| formula | symmetry | system | method | remark | result |
|---|---|---|---|---|---|
| HfO2 | Pca21 | C on O's site next to interstitial H, charge -3, at a 4-fold site of O, C1 symmetry, local vibrational mode: the 3rd highest of 4 | DFT (r2SCAN) | - | share of the mode's kinetic energy (on the defect's H) 0.90; share of the mode's kinetic energy (on an O 2.25 Å from the defect's H) 0.03; share of the mode's kinetic energy (on an O 2.28 Å from the defect's H) 0.02 |
| oxygen vacancy in 2:1:2 amorphous In-Ga-Zn oxide (In:Ga:Zn cation ratio) | - | - | HSE06 (relaxed in HSE06) | a learned potential made the glass; not checked against measurements | standard deviation over samples of the long-range migration barrier from the deepest site (charge +2) 0.13 eV |
| a-In-Zn-O (In:Zn = 1:1) containing an F_i defect | - | fluoride when the charge is -1, with F bonds of 2.07 Å to Zn, 2.27 Å to In and 2.50 Å to a second Zn, Fermi level at the CB minimum, μ_F taken from ½F$_{2}$ | DD-PBE0 | a learned potential made the glass; not checked against measurements; one site in one model | formation energy (charge -1) -3.12 eV |
| Mo(CO)6 adsorbed on the clean m-ZrO2(-111) surface | - | intact molecule, surface coverage 0.75 nm^-2 | r2SCAN+rVV10 | - | shortest bond from adsorbate O to surface Zr 2.20 Å; shortest bond from adsorbate C to surface O 1.32 Å; largest change in Mo-C bond length on adsorption 0.164 Å; largest change in C-O bond length on adsorption 0.133 Å |
| bare Ge(100) in the p(2×2) buckled-dimer reconstruction | - | C atom (bonded to 2 O and C) of intact adsorbed acetic acid, θ = 0.78 nm⁻² | r2SCAN on r2SCAN+rVV10 geometries | - | Bader charge of C (ground state) 1.58 e |
| amorphous phase of In-Ga-Zn-O with 1:4:1 cation stoichiometry | - | Ga atom (neighbours O at 1.93, 1.96, 1.98 and 2.04 Å; nearest metal Ga at 2.81 Å; 1.82 Å from the defect) with the most spin in its sphere at an O vacancy (charge +1; the missing O was bonded to 1 In, 2 Ga and 1 Zn; nearest metals Ga at 1.8 Å, In at 2.3 Å, Zn at 2.7 Å, Ga at 2.8 Å and Zn at 3.2 Å) | HSE06 on r2SCAN geometries | a learned potential made the glass; this form is never the stable one in HSE06 | net s spin on the atom (in its PAW sphere) 0.095 electrons; net p spin on the atom (in its PAW sphere) 0.088 electrons; net d spin on the atom (in its PAW sphere) 0.013 electrons |
| clean Ag(111) single-crystal surface | - | ordered monolayer of the thiol C12H10S (R-SH → RS* + ½ H2, R = biphenyl-4-yl), 1-molecule cell, 3.47 molecules/nm² | rev-vdW-DF2 | this kind of calculation missed its lab check; without the metal adatoms that real thiolates bind | monolayer thickness (from the uncoated surface's top atom to the molecules', not counting H) 8.1 Å |
| In(C$_{4}$H$_{13}$N$_{3}$)(H$_{2}$O)$_{3}$³⁺ (aq) | - | distorted octahedral, singlet, ligand bound by 3 amine N; ligand, in any protonation state: diethylenetriamine | ωB97M-V/SMD//B3LYP-D4 with no outer waters | - | lowest Wiberg bond order from In to the ligand's amine N 0.36; highest Wiberg bond order from In to the ligand's amine N 0.39; lowest Wiberg bond order from In to water 0.29; highest Wiberg bond order from In to water 0.32 |
| amorphous MoO3 with 4.1 OH per nm² (a model of molybdenum's native oxide) | - | acetic acid adsorbed, 1.46 nm² cell | transition-state theory on ωB97M-V//r2SCAN+rVV10 | not checked against measurements; one patch of a glass that a learned potential made | Arrhenius activation energy of molecular desorption (250 °C) 0.90 eV; log10 of the rate constant of molecular desorption in s⁻¹ (150 °C) 6.8; log10 of the rate constant of molecular desorption in s⁻¹ (250 °C) 8.9; log10 of the rate constant of molecular desorption in s⁻¹ (350 °C) 10.2; log10 of the rate constant of molecular desorption in s⁻¹ (450 °C) 11.2 |
| the gas-phase abstraction Ni(acac)2 + H → Ni(CH3C(O)CHC(CH2)O)(acac) + H2 | - | acac: acetylacetonate | transition-state theory with Eckart tunneling on PW6B95-D3(BJ)//ωB97X-D3(BJ) | not checked against measurements; a ground state's spin is unsure | log10 of the rate constant in cm³ molecule⁻¹ s⁻¹ (100 °C, high-pressure limit) -13.5; log10 of the rate constant in cm³ molecule⁻¹ s⁻¹ (200 °C, high-pressure limit) -13.0; log10 of the rate constant in cm³ molecule⁻¹ s⁻¹ (300 °C, high-pressure limit) -12.6; log10 of the rate constant in cm³ molecule⁻¹ s⁻¹ (400 °C, high-pressure limit) -12.3 |
| AlN | P6$_{3}$mc | periodically ordered alloy containing 1 P_N per 8 N lattice sites, wurtzite phase, neutral Al$_{8}$N$_{7}$P cell with P3m1 symmetry, under uniaxial tensile stress in the [0001] direction | DFT (PBEsol) | - | true tensile stress (at 12.5% tensile strain) 29.3 GPa; true tensile stress (at 12.8% tensile strain) 29.3 GPa |
| Mo(110), with half a layer of O in threefold hollows (2×1) | - | reaction WF6 → WF5* + F* (dissociative adsorption), 1.12 nm² cell | r2SCAN+rVV10 | this method missed its lab check on barriers; a structure isn't fully relaxed | activation barrier (from the adsorbed state) 0.09 eV; transition-state energy (relative to the separated reactants) -0.78 eV; overall barrier (largest rise from any state to a later one) 0.09 eV |